Within r2SCAN, HfLu$_3$O$_{12}$V$_4$ [#11] is found to have an E$_f$ of -3.19 eV per atom.
In$_4$Mg$_4$SiTe$_{12}$ [#5] was studied in r²SCAN+rVV10, where its crystallographic density D$_x$ equals 4.82 g/cm³, its formation energy with respect to competing phases equals 49 meV per atom and its cohesive energy per atom equals 3.08 eV per atom.
A Si$_{\mathrm{P}}$ center in CaGaN$_4$PSr [#82] was studied in the study of a defect (r²SCAN, against HSE06's band edges, with one trapped carrier's self-interaction removed), where its impurity formation energy for a Fermi level at the center of the band gap equals 0.35 eV.
Ba4Sb6O19 [I23] was studied in r2SCAN, where its crystallographic density D$_x$ equals 6.02 g/cm³, its formation energy with respect to competing phases equals -2 meV per atom and its cohesive energy per atom equals 4.82 eV per atom.